First-principles data

According to r2SCAN, ordered Hf0.5Ti0.5SiS4 [#119] has a density ρ of 3.703 g/cm³, a mean distance to the closest neighbouring atom of 2.194 Å, a unit-cell parameter a of 8.118 Å, a cell length c of 7.337 Å, an average distance between Hf and its 8 nearest neighbours of 2.634 Å and an average distance between Ti and its 8 nearest neighbours of 2.587 Å.
At the r2SCAN level, MgMo2Pt3 [#123] shows a density ρ of 14.55 g/cm³, a mean distance to the closest neighbouring atom of 2.753 Å, a unit-cell parameter a of 2.762 Å, a cell length c of 11.99 Å and a Pt-site bond length averaged over the 12 nearest neighbours of 2.784 Å.
At the r²SCAN+D3(BJ) level, Sc2SSeTe [P21/m] shows a density ρ of 4.291 g/cm³, a mean distance to the closest neighbouring atom of 2.611 Å, a unit-cell parameter a of 6.704 Å, a b of 3.883 Å, a cell length c of 10.16 Å and a lattice angle β of the conventional cell of 105.9 deg.
According to r2SCAN, BaLuO2Cl [P4mm] has a density ρ of 5.654 g/cm³, a mean distance to the closest neighbouring atom of 2.352 Å, a unit-cell parameter a of 4.183 Å, a cell length c of 6.373 Å and a Lu-site bond length averaged over the 4 nearest neighbours of 2.187 Å.
According to r2SCAN, ordered PbSn2Te0.5Se2.5 [#5] (remark: doubtful: the cells may differ in a second way, such as a distortion that only some of them made, so their differences needn't come from the stated change) has a density ρ of 6.669 g/cm³, a mean distance to the closest neighbouring atom of 2.907 Å, an average distance between Te and its 6 nearest neighbours of 3.177 Å and an average distance between Se and its 6 nearest neighbours of 3.074 Å.
At the r2SCAN level, SbTaO4 [#30] shows a density ρ of 7.527 g/cm³, a mean distance to the closest neighbouring atom of 1.933 Å, a unit-cell parameter a of 5.392 Å, a b of 5.303 Å, a cell length c of 5.659 Å and a Sb-site bond length averaged over the 6 nearest neighbours of 2.299 Å. Measurements on SbTaO4 (stibiotantalite, Pna21) find a density of 7.46 g/cm³.
At the r2SCAN level, W3Ta [Pm-3n] shows a density ρ of 18.16 g/cm³, a mean distance to the closest neighbouring atom of 2.634 Å, a unit-cell parameter a of 5.116 Å and a Ta-site bond length averaged over the 12 nearest neighbours of 2.860 Å.
According to r2SCAN, SrCaMgAsBi [#36] has a density ρ of 4.754 g/cm³, a mean distance to the closest neighbouring atom of 2.879 Å, a unit-cell parameter a of 4.535 Å, a b of 17.21 Å, a cell length c of 7.802 Å and a Bi-site bond length averaged over the 8 nearest neighbours of 3.251 Å.
At the r2SCAN level, MgNiP [#129] shows a density ρ of 4.527 g/cm³, a mean distance to the closest neighbouring atom of 2.406 Å, a unit-cell parameter a of 3.778 Å, a cell length c of 5.858 Å and a Ni-site bond length averaged over the 12 nearest neighbours of 2.559 Å.
According to r2SCAN, mercury(II) telluride (HgTe) [#216] ((001) in-plane biaxial strain of +1.2%) has a density ρ of 7.607 g/cm³, a mean distance to the closest neighbouring atom of 2.855 Å, a shortest center-to-vertex distance in the Te coordination polyhedron of 2.855 Å, a longest Te bond length in the first coordination shell of 2.855 Å and an ε_⊥ (normal to the (001) plane) of -1.710 %. Experimentally, unstrained HgTe (zincblende, F-43m) has a density of 8.08 g/cm³.
At the r2SCAN level, BaAuZn2Sn [#107] shows a density ρ of 8.039 g/cm³, a mean distance to the closest neighbouring atom of 2.852 Å, a unit-cell parameter a of 4.632 Å, a cell length c of 11.24 Å and a Ba-site bond length averaged over the 16 nearest neighbours of 3.606 Å.
According to r2SCAN, ZrTi3N2S2 [P3m1] has a density ρ of 5.276 g/cm³, a mean distance to the closest neighbouring atom of 2.247 Å, a unit-cell parameter a of 3.248 Å, a cell length c of 11.26 Å and a N-site bond length averaged over the 6 nearest neighbours of 2.165 Å.
According to r2SCAN, CaZn3O4 [#215] has a density ρ of 4.798 g/cm³, a mean distance to the closest neighbouring atom of 2.015 Å, a unit-cell parameter a of 4.701 Å and a Ca-site bond length averaged over the 4 nearest neighbours of 2.187 Å.
At the HSE06 level, Sr2ZnO3 [Immm] shows a density ρ of 5.453 g/cm³, a mean distance to the closest neighbouring atom of 2.320 Å, a unit-cell parameter a of 3.393 Å, a b of 5.036 Å, a cell length c of 10.29 Å and a Sr-site bond length averaged over the 6 nearest neighbours of 2.512 Å.
At the r2SCAN level, ordered Mg0.25Cd0.75S0.5Te0.5 [#156] shows a density ρ of 4.774 g/cm³, a mean distance to the closest neighbouring atom of 2.590 Å, a unit-cell parameter a of 4.377 Å, a cell length c of 14.27 Å and a Mg-site bond length averaged over the 4 nearest neighbours of 2.666 Å.
At the r2SCAN level, Cu3Ni [#225] shows a density ρ of 9.249 g/cm³, a mean distance to the closest neighbouring atom of 2.441 Å, a unit-cell parameter a of 5.636 Å and a Ni-site bond length averaged over the 8 nearest neighbours of 2.441 Å.